{"compound": "gas-phase reaction CH3C(CH3)NCCH → CH3CNCCH + CH3", "method": "rev-vdW-DF2//PBE0-D3(BJ)", "remark": "not checked against measurements", "enthalpy change for the reaction at 298 K [kJ/mol]": 376.4}
{"compound": "gas-phase reaction [GaMe2(OAc)]2 → 2 GaMe2(OAc)", "method": "ωB97M(2)//PBE0-D3(BJ)", "remark": "not checked against measurements", "dissociation enthalpy ΔH at 298 K [kJ/mol]": 75.1}
{"compound": "wurtzite-type ZnO containing Sc at 4.17% of cation sites and charge-balancing cation vacancies at 2.08% of cation sites", "system": "fully relaxed, single Zn45Sc2O48 SQS, single domain", "method": "HSE06 hybrid DFT", "remark": "the same calculation in r2SCAN+rVV10 missed its lab check; functionals disagree widely", "33 component of the piezoelectric strain tensor d [pm/V]": 16.4, "effective d33,f of a film clamped by its substrate, along c [pm/V]": 9.04}
{"compound": "the reaction CH3N* → CH3* + N* on Mo(110)", "method": "harmonic transition-state theory on rev-vdW-DF2", "remark": "this method missed its lab check on barriers", "log10(k_1/s⁻¹), forward step, T = 200 °C": -2.5, "log10(k_1/s⁻¹), forward step, T = 300 °C": 0.3, "log10(k_1/s⁻¹), forward step, T = 400 °C": 2.2, "log10 of the backward rate constant in site⁻¹ s⁻¹ at 300 °C and unit coverages": -4.5}